First-principles data

At the ωB97M-V (Psi4) level, the insertion of GaH into H3Si-Cl shows an E(separated reactants) − E(complex) of 16.12 kJ mol⁻¹, an insertion barrier height of 51.04 kJ mol⁻¹ and an energy change of the reaction of -100.74 kJ mol⁻¹. According to LDA (CP2K, on a learned potential's structure, mesh ang: 40, transmission mesh ang: 160), a Σ3 (111) twin boundary in iridium with chlorine replacing the host atom at one spacious site per 2 boundary unit cells has a RA of 0.7085 fΩ m². At the HSE06 + SOC level, the Al-doped a-Ti0.50Si0.50/Si contact (sample 1, dopant on Si site 7 in the film, coordination 6 Ti + 2 Si) shows a segregation energy relative to the bulk of -1.10 eV and a ΔSBH for electrons of -0.0222 eV. According to PET-MAD (a learned potential), the (001) Si/SiO2 interface (model B) with boron diffusing along Si³⁺-Si³⁺-O (entry #2, Si-Si = 2.26 Å, Si-O-Si = 125°) has an energy difference for the hop (final minus initial) of -2.97 eV and an E_mig of 0.848 eV. At the r²SCAN (our DFT code, free layers: 2, layers: 4, vacuum ang: 20) level, O2 on Ti(0001), with oxygen at 1/4 ML shows an energy barrier for O2 dissociation of 0.00 eV, a dissociative adsorption energy of O2 of -11.9 eV and a work function of the surface before the arrival of O2 of 4.27 eV. According to r²SCAN (our DFT code, unrelaxed), an atom of sulfur inserted among 3 Ti, 1 Ge and 3 Si neighbours in a void of the amorphous Ti0.50(Si,Ge)0.50 contact film on Si0.5Ge0.5 (sample no. 10, site no. 3) has a segregation energy relative to the bulk of 2.37 eV and a ΔSBH for electrons of -0.022 eV. At the MP2 (Psi4) level, the elimination of CO from (H3C)3Si-OCF shows a barrier height of 0.638 eV and an E_rxn of -2.376 eV. At the PET-MAD (a learned potential) level, a Σ5(310) grain boundary in W with B in hole 1, in a 4-fold cell shows an E_seg per defect of -3.94 eV and an excess volume per unit area of 0.369 Å. According to r²SCAN (CP2K, relaxed), the Na diffusion hop along the Al–O–Si⁴⁺ path with Al on one Si⁴⁺ site in a-SiO2 (model B, across 2, ∠Si–O–Si = 117°) has a defect formation energy relative to the atom in c-Si of -7.13 eV and an energy difference for the hop (final minus initial) of 0.174 eV. At the PET-MAD (a learned potential) level, the Cu Σ5(100) twist boundary (model 2) shows a grain boundary energy of 1.06 J/m^2 and an excess volume per unit area of 0.428 Å. According to PET-MAD (a learned potential), O_ads on Ag/Au(111) capped with one monolayer of Li (strain = +2%) has an adsorption energy E_ads of O at 1/4 monolayer of -4.85 eV, an energy of adsorption of additional oxygen from 1/4 up to 1/2 monolayer coverage of -3.96 eV, an adsorption energy E_ads of the O added between 1/2 and 1 ML of -2.15 eV and a perpendicular stretch frequency ν_⊥ of O adatoms at 1/4 ML of 235 cm⁻¹. According to PET-MAD (a learned potential, unrelaxed), sample 15 of silicon contacted by amorphous Ti0.50Si0.50 with the Si atom at site 4 of plane 2 (adjacent to 1 Ti and 4 Si) replaced by B has a segregation energy relative to the bulk of -0.124 eV.